## Fe₇As (I4/mmm), transition: Curie
PBE results
magnetic disordering energy: 160 meV per spin
fraction of the local moment magnitude retained in the spin-disordered state: 88 %
pressure change on spin disordering: -2.7 GPa

## TaNiBe (Cmcm)
r²SCAN results
heat of formation: -0.29 eV per atom

## PdHgCs₂Cl₆ (I4/mmm)
r2SCAN+rVV10 results
ρ: 4.52 g/cc
decomposition energy (negative if stable): -12 meV/atom
cohesive energy of the solid: 2.94 eV per atom

## Cs₃Co₂Cl₇O₄ (Cmm2)
r2SCAN+U+rVV10 results
highest magnetic moment on any atom: 2.66 Bohr magnetons
saturation magnetization: 0.00 T
energy of the lowest non-ferromagnetic order relative to the ferromagnetic state: -5.6 meV per magnetic atom